First-principles data

Q: What does r²SCAN give for the neutral Vac_Ti defect in Al6WTi (space group Cmmm) (32-atom cell)?
A: The density of states within about 0.4 eV of the Fermi level is 0.293 states/eV per atom.

As measured, the (001) surface of Fe (Im-3m) has a work function of 4.68 eV (bcc, single crystal, (001) face).
Task: estimate the RPBE result for the (001) facet of bcc Fe (space group Im-3m) (5.7 Å film).
Answer: work function 3.3 eV

Q: What does MACE-MPA-0 (machine-learned potential) give for In substituting for Ge in Sn2HfGeN4 (space group Cm) (1 in 4)?
A: The substitution energy is 0.6 eV.

Q: What does LDA give for Ga substituting for Pb (site 2 of 3) in Pb3ZrTi2O9 (space group P4mm) (1 in 6) (remark: doubtful)?
A: The net spin moment of the cell is 0.365 μB and the largest spin moment on one atom is 0.241 μB.

Task: estimate the GGA-PBE result for CuBaP (space group P63/mmc).
Answer: density of states within about 0.2 eV of the Fermi level 0.189 states/eV per atom

Task: estimate the GGA-PBEsol result for the (11-20) surface of Ga2AsSb (space group R3m) (4.2 Å film).
Answer: surface energy 0.5 J/m2

Q: What does LDA give for ZrHfSe2Te2 (space group P2/m)?
A: The density of states within about 0.4 eV of the Fermi level is 0.233 states/eV per atom.

Q: What does GGA-PBE give for the (11-20) facet of Co2NiSiGe (space group P-6m2) (5.7 Å film)?
A: The surface energy is 1.7 J/m2.

Measurements on Ti3Al (P63/mmc) find a = 5.782, c = 4.629 Å (α2, D0_19) and a density of 4.2 g/cm³.
Q: What does GGA-PBEsol give for Ti3Al (space group P63/mmc)?
A: The lattice constant a is 5.694 Å, the lattice constant c is 4.598 Å, the density is 4.389 g/cm³, the mean distance to the nearest neighbour is 2.802 Å and the shortest distance between two atoms is 2.799 Å.

Q: What does rev-vdW-DF2 give for Ni2Cl3Br (space group C2/m)?
A: The calculated band gap is 0.5 eV.

Task: estimate the r²SCAN result for the (100) facet of Zr3Si2 (space group P4/mbm) (3.6 Å film).
Answer: density of states within about 0.2 eV of the Fermi level 1.106 states/eV per atom

Q: What does r²SCAN give for a 2D sheet of TiSSe?
A: The density of states within about 0.4 eV of the Fermi level is 0.160 states/eV per atom.